Relaxed structures from a DFT study of an ordered monolayer of the thiol C6H5F9S (R-SH → RS* + H*, R = 1H,1H,2H,2H-perfluorohexyl, H* on a surface anion) on bare monoclinic HfO2(001)

They can include metastable forms, forms that only their symmetry keeps from distorting, and reference structures, such as a clean host or a free molecule. Many lattices were held, and may come from another functional. Learned potentials proposed many of the starting structures, and made any amorphous part.

A slab (6 C, 9 F, 5 H, 8 Hf, 16 O and 1 S atoms), relaxed in rev-vdW-DF2 with the first 6 atoms held:
45
Lattice="5.0895 0 0 0 5.1842 0 0 0 36" pbc="T T F"
O 4.043 3.686 1
O 1.29 1.035 1.263
Hf 2.806 4.949 1.895
Hf 0.106 2.399 2.099
O 1.55 3.67 2.667
O 3.633 1.3 2.998
O 3.939 3.97 3.572
O 0.855 1.621 4.021
Hf 2.483 2.81 4.46
Hf 4.745 0.218 4.831
O 1.271 4.214 5.251
O 3.169 1.296 5.752
O 3.618 3.826 6.152
O 0.403 0.923 6.73
Hf 2.082 4.959 7.078
Hf 4.304 2.367 7.497
O 0.89 3.511 7.851
O 2.773 1.252 8.403
O 3.214 3.91 8.771
O 5.063 1.722 9.439
Hf 1.61 2.884 9.76
Hf 3.947 0.148 10.033
O 0.501 4.333 10.455
O 2.435 1.339 10.944
H 2.235 1.191 11.889
H 4.907 2.557 12.063
S 2.978 4.03 12.057
C 4.183 2.892 12.821
H 3.624 2.019 13.189
H 0.616 4.227 13.641
C 4.888 3.576 13.993
F 1.356 1.784 14.343
H 4.173 4.195 14.552
C 0.371 2.557 14.959
F 4.484 1.67 15.364
F 2.158 3.838 15.827
C 0.998 3.221 16.228
F 0.133 4.187 16.67
F 2.206 1.338 17.034
C 1.321 2.295 17.441
F 0.176 1.688 17.871
F 3.041 3.715 18.373
C 1.93 3.017 18.691
F 1.029 3.86 19.241
F 2.258 2.075 19.605

A slab (6 C, 9 F, 5 H, 8 Hf, 16 O and 1 S atoms), relaxed in rev-vdW-DF2 with the first 6 atoms held:
45
Lattice="5.0895 0 0 0 5.1842 0 0 0 36" pbc="T T F"
O 4.043 3.686 1
O 1.29 1.035 1.263
Hf 2.806 4.949 1.895
Hf 0.106 2.399 2.099
O 1.55 3.67 2.667
O 3.633 1.3 2.998
O 3.94 3.969 3.572
O 0.853 1.626 4.022
Hf 2.482 2.811 4.46
Hf 4.746 0.219 4.829
O 1.275 4.223 5.241
O 3.165 1.295 5.757
O 3.614 3.822 6.157
O 0.398 0.918 6.724
Hf 2.08 4.96 7.076
Hf 4.289 2.352 7.496
O 0.888 3.496 7.816
O 2.761 1.242 8.41
O 3.217 3.915 8.8
O 0.005 1.684 9.406
Hf 1.585 2.886 9.71
Hf 3.939 0.169 10.084
O 0.529 4.344 10.447
O 2.65 1.589 10.984
H 2.927 2.117 11.785
S 3.302 4.134 12.249
H 1.449 0.462 12.624
C 1.943 4.875 13.227
H 1.207 4.091 13.449
H 3.337 0.999 14.277
C 2.558 0.253 14.509
F 1.004 2.047 14.813
H 3.046 4.629 15.076
C 1.547 0.917 15.419
F 0.488 0.078 15.688
F 3.17 2.282 16.45
C 2.202 1.357 16.767
F 2.81 0.254 17.306
F 0.713 3.108 17.382
C 1.287 1.969 17.868
F 0.307 1.073 18.186
F 3.044 3.181 19
C 2.009 2.34 19.209
F 2.464 1.232 19.833
F 1.11 2.952 20.014

A slab (6 C, 9 F, 5 H, 8 Hf, 16 O and 1 S atoms), relaxed in rev-vdW-DF2 with the first 6 atoms held:
45
Lattice="5.0895 0 0 0 5.1842 0 0 0 36" pbc="T T F"
O 4.043 3.686 1
O 1.29 1.035 1.263
Hf 2.806 4.949 1.895
Hf 0.106 2.399 2.099
O 1.55 3.67 2.667
O 3.633 1.3 2.998
O 3.939 3.971 3.572
O 0.854 1.619 4.023
Hf 2.485 2.803 4.458
Hf 4.742 0.217 4.833
O 1.267 4.204 5.261
O 3.171 1.291 5.737
O 3.622 3.825 6.148
O 0.397 0.915 6.748
Hf 2.077 4.944 7.077
Hf 4.334 2.396 7.497
O 0.905 3.503 7.877
O 2.764 1.29 8.365
O 3.216 3.935 8.766
O 5.021 1.784 9.495
Hf 1.704 2.748 9.791
Hf 3.841 0.213 10.038
O 0.597 4.449 10.478
H 1.21 5.168 10.844
O 2.339 1.205 10.886
H 4.581 1.972 11.963
S 3.03 3.876 11.969
C 4.264 2.739 12.689
H 0.058 3.339 12.949
H 2.852 1.378 13.63
C 3.628 2.103 13.923
F 0.083 0.285 14.186
H 3.145 2.887 14.526
C 4.631 1.4 14.815
F 0.605 2.227 15.11
F 3.004 0.016 15.816
C 3.967 0.938 16.152
F 3.354 2.03 16.708
F 0.35 4.356 16.758
C 4.878 0.313 17.251
F 0.778 1.197 17.575
F 3.093 4.322 18.378
C 4.153 5.131 18.591
F 3.733 1.061 19.23
F 5.038 4.486 19.387

A slab (12 C, 18 F, 10 H, 24 Hf, 48 O and 2 S atoms), relaxed in rev-vdW-DF2 with the first 18 atoms held:
114
Lattice="-10.179 5.1842 0 -5.0895 -5.1842 0 0 0 36" pbc="T T F"
O -11.226 -1.498 1
O -6.136 -1.498 1
O -11.226 3.686 1
O -13.978 1.035 1.263
O -8.889 1.035 1.263
O -3.799 1.035 1.263
Hf -12.462 -0.235 1.895
Hf -7.373 -0.235 1.895
Hf -2.283 -0.235 1.895
Hf -4.983 -2.785 2.099
Hf -10.072 2.399 2.099
Hf -4.983 2.399 2.099
O -8.629 -1.515 2.667
O -3.539 -1.515 2.667
O -8.629 3.67 2.667
O -6.546 -3.885 2.998
O -11.635 1.299 2.998
O -6.546 1.299 2.998
O -11.326 -1.226 3.57
O -6.249 -1.213 3.596
O -11.339 3.973 3.575
O -4.232 -3.565 4.003
O -9.302 1.597 3.998
O -4.226 1.603 4.006
Hf -7.7 -2.386 4.478
Hf -2.625 -2.364 4.457
Hf -7.692 2.802 4.459
Hf -5.448 -4.945 4.824
Hf -10.506 0.211 4.817
Hf -5.429 0.223 4.845
O -8.916 4.216 5.228
O -8.927 -1.02 5.302
O -3.85 -0.999 5.292
O -7.009 -3.887 5.74
O -12.084 1.298 5.724
O -6.999 1.292 5.759
O -11.65 -1.36 6.157
O -6.565 -1.353 6.222
O -1.496 -1.34 6.152
O -4.659 -4.209 6.697
O -9.742 0.959 6.666
O -4.635 0.989 6.711
Hf -13.202 -0.232 7.043
Hf -8.099 -0.224 7.107
Hf -3.013 -0.227 7.123
Hf -11.001 2.353 7.421
Hf -5.846 2.378 7.521
Hf -5.829 -2.807 7.565
O -9.347 3.528 7.785
O -4.208 -1.609 7.973
O -9.365 -1.542 7.996
O -12.507 1.254 8.34
O -7.29 -4.008 8.402
O -7.376 1.253 8.405
O -1.828 -1.351 8.843
O -12.118 -1.274 8.77
O -7.017 -1.272 8.889
O -10.137 1.578 9.287
O -5.024 1.656 9.403
O -5.016 -3.522 9.467
Hf -8.602 2.81 9.604
Hf -3.398 -2.371 9.908
Hf -8.69 -2.181 9.909
Hf -1.074 0.12 10.046
Hf -11.422 0.256 9.981
Hf -6.163 0.136 10.106
O -9.571 4.241 10.484
O -4.614 -0.927 10.61
O -9.995 -0.946 10.701
O -7.648 -3.746 10.913
O -12.655 1.36 10.991
O -7.407 1.754 10.975
H -2.677 1.273 11.87
H -7.572 1.711 11.939
S -7.415 -0.951 12.113
S -2.048 -1.033 12.131
H -10.523 2.448 12.159
H -5.598 -2.575 12.254
C -10.977 3.086 12.929
H -9.428 4.587 12.873
C -6.25 -2.07 12.978
F -12.26 -0.654 13.366
H -4.692 -0.639 13.447
H -6.858 -2.821 13.509
F -8.547 1.958 13.53
F -5.825 2.34 13.643
H -11.513 2.435 13.634
C -9.91 3.941 13.622
C -5.422 -1.267 13.981
F -3.847 -3.047 14.234
C -8.843 3.099 14.299
H -10.353 4.587 14.398
C -12.569 -1.352 14.51
H -6.072 -0.615 14.587
F -9.817 -0.422 14.74
C -6.25 2.909 14.819
C -4.669 -2.176 14.931
F -3 -0.509 15.257
F -9.039 -2.366 15.415
C -10.112 -1.535 15.445
F -12.723 -0.454 15.529
F -9.264 2.624 15.515
F -5.551 -2.964 15.651
F -6.61 1.909 15.674
C -3.795 -1.386 15.956
F -12.086 2.352 16.106
F -10.356 -1.198 16.727
F -4.645 -0.651 16.742
C -2.861 -2.229 16.879
F -1.335 -0.45 17.421
F -3.592 -3.192 17.51
C -2.098 -1.419 17.979
F -11.469 2.915 18.652
F -2.953 -0.852 18.855

A slab (12 C, 18 F, 10 H, 24 Hf, 48 O and 2 S atoms), relaxed in rev-vdW-DF2 with the first 18 atoms held:
114
Lattice="-10.179 5.1842 0 -5.0895 -5.1842 0 0 0 36" pbc="T T F"
O -11.226 -1.498 1
O -6.136 -1.498 1
O -11.226 3.686 1
O -13.978 1.035 1.263
O -8.889 1.035 1.263
O -3.799 1.035 1.263
Hf -12.462 -0.235 1.895
Hf -7.373 -0.235 1.895
Hf -2.283 -0.235 1.895
Hf -4.983 -2.785 2.099
Hf -10.072 2.399 2.099
Hf -4.983 2.399 2.099
O -8.629 -1.515 2.667
O -3.539 -1.515 2.667
O -8.629 3.67 2.667
O -6.546 -3.885 2.998
O -11.635 1.299 2.998
O -6.546 1.299 2.998
O -11.333 -1.226 3.588
O -6.243 -1.218 3.577
O -11.331 3.977 3.558
O -4.221 -3.578 3.991
O -9.313 1.606 4.012
O -4.222 1.588 4.008
Hf -2.601 -2.383 4.442
Hf -7.694 -2.398 4.459
Hf -7.697 2.801 4.477
Hf -5.436 -4.949 4.824
Hf -10.5 0.206 4.825
Hf -5.438 0.212 4.843
O -8.926 -1.029 5.281
O -3.855 -1.034 5.304
O -8.922 4.208 5.265
O -7.025 -3.912 5.748
O -12.072 1.284 5.707
O -7.012 1.272 5.752
O -1.467 -1.359 6.098
O -11.683 -1.382 6.205
O -6.564 -1.373 6.155
O -4.648 -4.163 6.68
O -9.752 0.922 6.702
O -4.677 0.943 6.728
Hf -8.124 -0.301 7.108
Hf -13.175 -0.174 7.052
Hf -2.996 -0.238 7.063
Hf -10.893 2.411 7.44
Hf -5.923 2.312 7.538
Hf -5.853 -2.754 7.554
O -9.409 -1.667 7.909
O -9.302 3.647 7.886
O -4.242 -1.551 8.028
O -12.493 1.358 8.285
O -7.425 -3.921 8.393
O -7.538 1.282 8.36
O -1.8 -1.263 8.66
O -6.982 -1.305 8.765
O -12.03 -1.203 8.972
O -5.028 -3.544 9.408
O -10.165 1.741 9.369
O -5.209 1.566 9.5
Hf -3.274 -2.577 9.591
Hf -8.529 -2.559 9.711
Hf -8.712 3.08 9.839
Hf -10.852 0.014 10.136
Hf -1.277 0.191 10.096
Hf -6.852 0.405 10.17
O -8.904 -0.656 10.388
O -9.856 4.369 10.753
O -12.479 1.197 10.88
O -7.474 -3.602 10.998
O -2.745 -1.151 11.001
O -7.791 1.84 11.065
H -3.361 -0.843 11.713
H -12.489 1.318 11.849
S -5.549 -0.81 11.937
S -10.828 -0.876 12.429
H -13.28 -0.674 12.643
H -7.766 -0.943 12.941
H -6.727 -3.239 13.023
C -6.743 -1.104 13.311
C -12.433 -0.824 13.329
H -7.522 2.205 13.358
C -6.589 -2.528 13.849
H -12.394 0.015 14.042
F -9.885 3.093 14.043
H -6.531 -0.355 14.086
C -7.501 3.035 14.081
F -2.654 0.077 14.222
H -5.594 -2.678 14.298
F -8.902 -2.546 14.423
F -8.933 0.626 14.807
H -6.654 2.88 14.766
C -7.636 -2.829 14.903
C -8.785 2.989 14.883
C -2.556 0.86 15.352
F -4.909 0.567 15.658
C -8.924 1.668 15.701
F -3.656 -1.911 15.796
F -8.863 4.048 15.769
F -11.308 1.725 15.871
F -7.445 -2.045 16.025
F -1.358 0.586 15.955
C -3.713 0.437 16.314
F -10.563 -0.848 16.396
F -7.809 1.547 16.492
C -10.176 1.521 16.617
C -3.654 -1.036 16.835
C -10.341 0.126 17.31
F -3.72 1.254 17.405
F -4.749 -1.271 17.591
F -2.555 -1.251 17.585
F -10.122 2.457 17.606
F -9.247 -0.194 18.031
F -11.408 0.183 18.139

A slab (12 C, 18 F, 10 H, 24 Hf, 48 O and 2 S atoms), relaxed in rev-vdW-DF2 with the first 18 atoms held:
114
Lattice="-10.179 5.1842 0 -5.0895 -5.1842 0 0 0 36" pbc="T T F"
O -11.226 -1.498 1
O -6.136 -1.498 1
O -11.226 3.686 1
O -13.978 1.035 1.263
O -8.889 1.035 1.263
O -3.799 1.035 1.263
Hf -12.462 -0.235 1.895
Hf -7.373 -0.235 1.895
Hf -2.283 -0.235 1.895
Hf -4.983 -2.785 2.099
Hf -10.072 2.399 2.099
Hf -4.983 2.399 2.099
O -8.629 -1.515 2.667
O -3.539 -1.515 2.667
O -8.629 3.67 2.667
O -6.546 -3.885 2.998
O -11.635 1.299 2.998
O -6.546 1.299 2.998
O -11.337 -1.216 3.577
O -6.244 -1.22 3.583
O -11.342 3.967 3.589
O -4.219 -3.585 3.992
O -9.308 1.603 3.992
O -4.215 1.592 3.996
Hf -7.7 -2.38 4.472
Hf -2.618 -2.382 4.47
Hf -7.708 2.81 4.458
Hf -5.434 -4.954 4.824
Hf -10.526 0.234 4.818
Hf -5.431 0.223 4.834
O -8.937 -0.996 5.271
O -3.86 -1.029 5.315
O -8.944 4.177 5.282
O -6.99 -3.894 5.736
O -12.091 1.296 5.726
O -7.001 1.305 5.745
O -1.486 -1.353 6.202
O -11.672 -1.343 6.161
O -6.578 -1.345 6.178
O -4.618 -4.183 6.672
O -9.739 0.998 6.674
O -4.64 1.005 6.669
Hf -13.197 -0.232 7.088
Hf -8.134 -0.231 7.085
Hf -3.02 -0.229 7.105
Hf -5.8 -2.793 7.514
Hf -10.933 2.382 7.519
Hf -5.899 2.376 7.467
O -9.395 -1.579 7.913
O -9.306 3.56 7.938
O -4.306 -1.482 8.029
O -12.408 1.206 8.348
O -7.379 -3.907 8.357
O -7.388 1.242 8.391
O -7.019 -1.295 8.781
O -12.061 -1.31 8.856
O -1.933 -1.253 8.873
O -5.005 1.53 9.318
O -4.983 -3.537 9.352
O -10.079 1.596 9.423
Hf -8.495 -2.498 9.664
Hf -8.572 2.889 9.837
Hf -3.508 -2.249 9.955
Hf -6.215 0.136 9.968
Hf -1.153 0.243 10.107
Hf -11.445 0.279 10.054
O -9.742 4.263 10.52
O -9.571 -0.99 10.669
O -4.909 -1.036 10.764
O -7.363 -3.42 10.922
O -12.675 1.498 10.907
O -7.547 1.222 11.079
H -9.558 -1.037 11.649
H -7.345 1.637 11.951
S -12.214 -1.27 12.055
S -2.149 -1.038 12.118
H -3.926 0.566 12.306
H -14.07 0.196 12.458
C -3.264 0.086 13.032
C -13.388 -0.354 13.116
H -6.775 -3.633 13.151
F -9.347 -2.529 13.288
H -12.065 1.331 13.437
F -6.814 -1.298 13.514
H -3.876 -0.536 13.699
H -8.874 4.087 13.688
F -9.12 0.073 13.756
C -2.462 1.137 13.808
C -12.617 0.59 14.038
F -4.239 -3.035 14.234
C -8.419 -2.893 14.27
F -6.739 1.285 14.365
C -7.615 -1.596 14.596
H -11.9 0.033 14.663
H -1.97 0.709 14.696
C -8.45 -0.309 14.9
C -13.545 1.351 14.961
F -11.893 3.04 15.245
C -7.621 0.942 15.339
F -4.068 1.959 15.385
F -8.475 1.98 15.519
F -6.812 -1.857 15.67
F -14.331 0.487 15.702
F -9.366 -0.561 15.874
F -4.028 -1.006 16.035
C -12.775 2.27 15.963
F -6.952 0.727 16.484
C -3.452 -1.951 16.843
F -12.047 1.457 16.795
F -1.64 -0.468 17.394
F -4.438 -2.655 17.47
C -2.662 -1.167 17.942
F -3.509 -0.296 18.537
F -2.17 -2.001 18.882

A slab (12 C, 18 F, 10 H, 24 Hf, 48 O and 2 S atoms), relaxed in rev-vdW-DF2 with the first 18 atoms held:
114
Lattice="-10.179 5.1842 0 -5.0895 -5.1842 0 0 0 36" pbc="T T F"
O -11.226 -1.498 1
O -6.136 -1.498 1
O -11.226 3.686 1
O -13.978 1.035 1.263
O -8.889 1.035 1.263
O -3.799 1.035 1.263
Hf -12.462 -0.235 1.895
Hf -7.373 -0.235 1.895
Hf -2.283 -0.235 1.895
Hf -4.983 -2.785 2.099
Hf -10.072 2.399 2.099
Hf -4.983 2.399 2.099
O -8.629 -1.515 2.667
O -3.539 -1.515 2.667
O -8.629 3.67 2.667
O -6.546 -3.885 2.998
O -11.635 1.299 2.998
O -6.546 1.299 2.998
O -11.336 -1.222 3.581
O -6.247 -1.221 3.59
O -11.329 3.976 3.562
O -4.221 -3.583 4.001
O -9.315 1.61 4.002
O -4.216 1.588 3.999
Hf -7.701 -2.389 4.466
Hf -2.599 -2.386 4.452
Hf -7.703 2.805 4.467
Hf -5.434 -4.959 4.83
Hf -10.517 0.221 4.819
Hf -5.431 0.22 4.835
O -8.934 -1.013 5.268
O -3.854 -1.032 5.296
O -8.929 4.197 5.288
O -12.089 1.282 5.727
O -7 1.287 5.729
O -7.012 -3.903 5.755
O -1.462 -1.363 6.106
O -11.674 -1.365 6.183
O -6.586 -1.366 6.201
O -4.655 -4.174 6.714
O -9.74 0.955 6.672
O -4.655 0.969 6.694
Hf -8.144 -0.27 7.1
Hf -13.176 -0.199 7.079
Hf -2.996 -0.238 7.058
Hf -5.906 2.336 7.49
Hf -10.879 2.41 7.488
Hf -5.876 -2.789 7.551
O -9.386 -1.643 7.909
O -9.297 3.628 7.935
O -4.295 -1.53 7.99
O -12.479 1.316 8.349
O -7.456 1.255 8.324
O -7.435 -3.926 8.397
O -1.829 -1.271 8.645
O -7.025 -1.278 8.899
O -12.048 -1.228 8.898
O -5.065 -3.507 9.441
O -5.142 1.547 9.443
O -10.121 1.671 9.366
Hf -3.314 -2.522 9.556
Hf -8.571 -2.482 9.764
Hf -8.686 3.056 9.918
Hf -11.053 0.044 10.148
Hf -1.361 0.22 10.113
Hf -6.625 0.389 10.107
O -9.417 -0.919 10.645
O -10.01 4.281 10.672
O -3.05 -0.941 10.848
O -12.408 1.545 10.946
O -7.483 -3.504 11.025
O -7.814 1.602 10.972
H -3.755 -0.503 11.414
H -5.26 -2.757 11.839
H -12.537 1.524 11.916
S -12.326 -0.852 12.171
S -5.689 -0.409 12.305
C -5.268 -2.138 12.746
H -5.79 2.415 12.693
F -0.661 0.265 13.009
H -4.263 -2.117 13.192
H -7.288 -2.701 13.277
H -7.934 1.496 13.277
C -6.46 3.079 13.257
C -6.29 -2.694 13.737
H -10.943 -1.539 13.981
C -7.577 2.288 13.951
C -5.928 -4.109 14.134
F -1.959 -1.841 14.122
H -8.429 2.951 14.176
F -3.13 0.514 14.401
H -6.318 -2.085 14.653
F -4.725 -4.132 14.808
F -8.297 -0.353 14.797
C -1.912 0.376 15.017
F -5.911 1.079 15.194
C -1.691 -1.15 15.28
C -7.152 1.68 15.272
F -10.572 3.806 15.628
C -8.17 0.607 15.777
F -9.389 1.218 15.922
F -7.048 -4.157 16.22
F -3.898 -1.497 16.157
F -7.053 2.663 16.241
C -2.592 -1.766 16.399
F -12.597 2.078 16.406
F -9.166 -2.082 16.687
F -6.679 -0.855 16.932
C -7.828 -0.13 17.109
F -2.261 -1.282 17.612
C -8.92 -1.131 17.616
F -10.073 -0.493 17.906
F -7.623 0.785 18.099
F -8.465 -1.733 18.738

A slab (6 C, 9 F, 5 H, 16 Hf, 32 O and 1 S atoms), relaxed in rev-vdW-DF2 with the first 12 atoms held:
69
Lattice="5.0895 0 0 0 10.3684 0 0 0 36" pbc="T T F"
O 4.043 3.686 1
O 4.043 8.87 1
O 1.29 1.035 1.263
O 1.29 6.219 1.263
Hf 2.806 4.949 1.895
Hf 2.806 10.133 1.895
Hf 0.106 2.399 2.099
Hf 0.106 7.583 2.099
O 1.55 3.67 2.667
O 1.55 8.854 2.667
O 3.633 1.3 2.998
O 3.633 6.484 2.998
O 3.933 3.962 3.574
O 3.922 9.15 3.593
O 0.887 1.57 3.972
O 0.889 6.766 3.971
Hf 2.478 2.793 4.459
Hf 2.461 7.996 4.48
Hf 4.748 0.228 4.832
Hf 4.753 5.414 4.809
O 1.226 4.154 5.287
O 1.183 9.3 5.357
O 3.188 1.288 5.732
O 3.201 6.484 5.737
O 3.609 3.834 6.152
O 3.559 9.026 6.193
O 0.509 1.067 6.619
O 0.496 6.236 6.628
Hf 2.069 4.94 7.071
Hf 2.044 10.157 7.13
Hf 4.354 2.397 7.493
Hf 4.296 7.533 7.49
O 0.823 3.654 7.987
O 0.561 9.071 8.133
O 2.991 1.14 8.364
O 2.792 6.395 8.364
O 3.202 3.869 8.764
O 3.071 8.943 8.799
O 0.294 1.53 9.306
O 0.102 6.705 9.262
Hf 4.415 10.228 9.701
Hf 1.632 2.975 9.864
Hf 1.641 7.835 9.855
Hf 3.885 5.338 10.088
O 0.336 4.191 10.637
O 0.466 9.129 10.817
O 2.778 6.754 11.006
S 2.723 0.9 11.334
O 2.792 4.018 11.361
H 2.17 4.51 11.932
H 4.184 2.125 12.819
H 4.97 10.016 12.802
C 3.51 1.268 12.962
F 2.386 9.012 13.231
F 4.818 7.636 13.258
C 4.285 0.081 13.55
H 2.701 1.59 13.637
F 4.676 5.04 13.927
F 2.359 6.519 14.106
C 3.402 9.341 14.104
H 4.903 0.437 14.392
C 4.199 8.032 14.413
C 3.389 6.811 14.956
C 4.204 5.483 15.118
F 0.075 8.34 15.338
F 2.787 9.758 15.274
F 3.374 4.532 15.615
F 0.15 5.635 15.969
F 2.881 7.122 16.183

A slab (6 C, 9 F, 5 H, 16 Hf, 32 O and 1 S atoms), relaxed in rev-vdW-DF2 with the first 12 atoms held:
69
Lattice="5.0895 0 0 0 10.3684 0 0 0 36" pbc="T T F"
O 4.043 3.686 1
O 4.043 8.87 1
O 1.29 1.035 1.263
O 1.29 6.219 1.263
Hf 2.806 4.949 1.895
Hf 2.806 10.133 1.895
Hf 0.106 2.399 2.099
Hf 0.106 7.583 2.099
O 1.55 3.67 2.667
O 1.55 8.854 2.667
O 3.633 1.3 2.998
O 3.633 6.484 2.998
O 3.931 3.967 3.586
O 3.935 9.149 3.575
O 0.872 1.596 4.002
O 0.871 6.778 3.986
Hf 2.474 2.805 4.468
Hf 2.483 7.974 4.459
Hf 4.751 0.218 4.826
Hf 4.747 5.415 4.825
O 1.226 4.158 5.298
O 1.241 9.348 5.29
O 3.185 6.46 5.707
O 3.168 1.284 5.754
O 3.629 9.025 6.146
O 3.565 3.802 6.188
O 0.409 0.956 6.704
O 0.491 6.2 6.657
Hf 2.052 4.934 7.087
Hf 2.085 10.142 7.085
Hf 4.234 2.314 7.526
Hf 4.443 7.663 7.478
O 0.659 3.667 7.943
O 1.008 8.729 7.971
O 2.958 6.44 8.3
O 2.628 1.269 8.402
O 3.048 3.906 8.848
O 3.439 9.065 8.834
O 4.996 1.53 9.4
O 0.224 6.788 9.365
Hf 1.97 7.744 9.688
Hf 1.403 2.842 9.775
Hf 4.082 5.334 9.954
Hf 3.515 0.376 10.274
O 0.341 4.15 10.768
O 1.905 9.438 10.821
O 2.835 6.451 10.932
O 2.546 1.863 11.04
H 1.162 9.618 11.503
S 4.581 10.018 12.453
H 4.197 2.624 12.625
H 1.269 1.26 12.861
F 3.809 4.908 13.326
C 0.341 0.999 13.387
F 1.386 3.655 13.521
C 4.559 2.237 13.588
F 0.868 6.361 13.623
H 3.674 2.014 14.206
C 0.262 3.341 14.263
H 0.603 0.541 14.352
C 4.531 4.653 14.469
F 3.468 7.417 14.517
C 0.263 5.944 14.776
C 4.517 7.147 15.323
F 0.229 8.241 15.374
F 0.715 2.932 15.505
F 3.65 4.43 15.491
F 1.219 5.667 15.71
F 4.063 6.901 16.57

A slab (6 C, 9 F, 5 H, 16 Hf, 32 O and 1 S atoms), relaxed in rev-vdW-DF2 with the first 12 atoms held:
69
Lattice="5.0895 0 0 0 10.3684 0 0 0 36" pbc="T T F"
O 4.043 3.686 1
O 4.043 8.87 1
O 1.29 1.035 1.263
O 1.29 6.219 1.263
Hf 2.806 4.949 1.895
Hf 2.806 10.133 1.895
Hf 0.106 2.399 2.099
Hf 0.106 7.583 2.099
O 1.55 3.67 2.667
O 1.55 8.854 2.667
O 3.633 1.3 2.998
O 3.633 6.484 2.998
O 3.935 3.969 3.582
O 3.933 9.148 3.579
O 0.869 1.605 3.994
O 0.866 6.788 4.006
Hf 2.477 2.808 4.464
Hf 2.475 7.991 4.466
Hf 4.748 0.226 4.817
Hf 4.748 5.408 4.837
O 1.254 4.194 5.275
O 1.243 9.362 5.277
O 3.184 1.295 5.722
O 3.177 6.489 5.763
O 3.621 3.847 6.175
O 3.59 9.014 6.181
O 0.455 0.978 6.659
O 0.427 6.148 6.71
Hf 2.066 4.939 7.113
Hf 2.068 10.147 7.083
Hf 4.373 2.397 7.478
Hf 4.256 7.522 7.503
O 0.94 3.504 7.905
O 0.755 8.811 7.926
O 2.871 1.245 8.337
O 2.765 6.395 8.436
O 3.262 3.858 8.838
O 3.12 9.07 8.842
O 0.14 1.601 9.353
O 0.024 6.788 9.357
Hf 1.481 8.065 9.749
Hf 1.741 2.757 9.86
Hf 3.997 0.204 9.971
Hf 3.97 5.29 10.094
O 0.497 4.254 10.457
O 0.364 9.341 10.703
O 2.67 1.237 10.929
O 2.733 6.932 11.032
H 2.6 6.831 11.995
H 4.712 2.556 12.08
S 2.83 4.064 12.074
C 4.133 3.05 12.869
H 2.809 1.382 13.222
F 0.379 0.695 13.449
H 4.812 3.726 13.409
F 2.875 9.32 13.355
F 4.918 8.527 13.737
C 3.502 2.011 13.798
F 2.957 6.762 14.2
C 3.778 8.982 14.334
C 4.576 1.145 14.416
H 2.936 2.484 14.616
C 3.184 7.76 15.109
C 4.09 10.246 15.202
F 0.234 1.885 15.317
F 2.018 8.048 15.71
F 2.953 0.211 15.894
F 4.056 7.297 16.026
F 5.046 9.879 16.105

A slab (16 Hf and 32 O atoms), relaxed in rev-vdW-DF2 with the first 12 atoms held:
48
Lattice="5.0895 0 0 0 10.3684 0 0 0 36" pbc="T T F"
O 4.043 3.686 1
O 4.043 8.87 1
O 1.29 1.035 1.263
O 1.29 6.219 1.263
Hf 2.806 4.949 1.895
Hf 2.806 10.133 1.895
Hf 0.106 2.399 2.099
Hf 0.106 7.583 2.099
O 1.55 3.67 2.667
O 1.55 8.854 2.667
O 3.633 1.3 2.998
O 3.633 6.484 2.998
O 3.94 3.954 3.541
O 3.922 9.159 3.615
O 0.877 1.569 4.005
O 0.875 6.798 3.978
Hf 2.492 2.79 4.445
Hf 2.456 8.005 4.49
Hf 4.745 5.41 4.776
Hf 4.763 0.21 4.874
O 1.254 4.19 5.223
O 1.213 9.318 5.402
O 3.172 6.466 5.691
O 3.179 1.273 5.775
O 3.622 3.807 6.076
O 3.58 9.029 6.245
O 0.411 6.181 6.623
O 0.487 1.032 6.696
Hf 2.081 4.99 7.003
Hf 2.113 10.203 7.166
Hf 4.352 2.448 7.478
Hf 4.27 7.485 7.541
O 0.902 3.583 7.86
O 2.589 6.589 8.219
O 0.588 9.089 8.15
O 2.967 1.256 8.465
O 3.277 4.071 8.6
O 3.081 9.013 8.918
O 5.069 6.728 9.297
O 0.295 1.548 9.449
Hf 4.678 10.091 9.602
Hf 1.76 2.971 9.719
Hf 1.698 7.643 9.858
Hf 3.954 5.048 10.312
O 0.685 4.376 10.516
O 0.69 9.14 10.839
O 3.147 3.386 11.05
O 2.805 6.57 11.017
